Simulation summary

At the r2SCAN on HSE06 geometries level, a vacancy of Ga next to a vacancy of O in β-Ga2O3 in C2/m (charge 0, spin 1/2, on the Ga site with 4 O at a mean 1.84 Å and the O site with 3 Ga at a mean 1.91 Å, about Cs symmetry, nucleus: Ga with 4 O at 1.81 to 1.89 Å, 3.29 Å from the atom with the most spin, mean of 2 alike) shows a ⁶⁹Ga quadrupolar coupling constant C_Q of 17.4 MHz and a site spin magnetisation (Voronoi-cell integration) of -0.001 electrons.

At the HISS level, the vacancy–F complex (Vac_{Si}–F_{i}) in zinc-blende Si0.5Ge0.5 (ordered alloy, total magnetic moment 1 μB for q = 0 and 2 μB for q = -1) (remark: the same atoms are lower as another defect; the spin is unsure; such values missed their lab check) shows a lattice relaxation energy in charge state 0, starting from the relaxed structure of charge state -1 of 0.23 eV, a Huang–Rhys factor S for relaxation in charge state 0 from the geometry of charge state -1 of 19, a ħω_eff, charge state q = 0, along the 0/-1 configuration coordinate of 12 meV, a lattice relaxation energy in charge state -1, starting from the relaxed structure of charge state 0 of 0.18 eV, a Huang–Rhys factor S for relaxation in charge state -1 from the geometry of charge state 0 of 15 and a ħω_eff, charge state q = -1, along the 0/-1 configuration coordinate of 12 meV.

According to DFT (r2SCAN), Mo on Hf's site in HfSiO4 in I41/amd (remark: the spin is unsure) has a local magnetic moment on the Mo atom in charge state 0, within its PAW sphere of 1.74 μ_B, a local magnetic moment on the Mo atom in charge state -1, within its PAW sphere of 2.59 μ_B and a local magnetic moment on the Mo atom in charge state -4, within its PAW sphere of 1.72 μ_B.

At the r2SCAN ΔSCF on r2SCAN+rVV10 geometries level, a C atom (bonded to 3 H and Al) of intact adsorbed AlMe3 on clean (110)-oriented RuAl surface (coverage 1.00 × 10¹⁴ cm⁻²) (remark: its lab check passed, but had no case like this) shows a C 1s BE (vs. E_F, one-point calibration to experiment) of 283.16 eV.